Formula  Symmetry  Theory  Volume [Å³/atom]
ordered Ge₀.₇₅Sn₀.₂₅C  Pm, No. 6  PET-OMAD-S (machine-learned potential)  13.9